r²SCAN gives BeCdSn2Bi4 (I-4) a calculated band gap Eg of 0.00 eV.
HSE06+D3(BJ) gives AlGeSe (R3̄m) a calculated band gap Eg of 1.43 eV.
HSE06 gives η-Hf3N2 (R-3m) a calculated band gap Eg of 0.00 eV.
r2SCAN+rVV10 gives Al₂PdNiTa₂ (C2/m) a calculated band gap Eg of 0.00 eV.
HSE06 predicts that GaZn₃Sc₄ (R3̄m) has a calculated band gap Eg of 0.00 eV.
HSEsol predicts that Mg₂SiGeN₄ (Pc) has a calculated band gap Eg of 4.83 eV.
HSE06 predicts that RbCdAs (P4/nmm) (on the lattice of KCdAs) has a calculated band gap Eg of 1.05 eV.
HSE12 gives Al₂Co₂Si (C2/m) a calculated band gap Eg of 0.00 eV.
optB88-vdW predicts that ZnHg₂Mg₃Te₆ (P3m1) has a calculated band gap Eg of 0.19 eV.
optB86b-vdW predicts that Mo₃Ta₅ (P4/mmm) has a calculated band gap Eg of 0.00 eV.
PBEsol+DMFT gives Ti4MoNi (P4/mmm) a calculated band gap Eg of 0.00 eV.
rVV10 predicts that GeO (P4/nmm) has a calculated band gap Eg of 1.17 eV.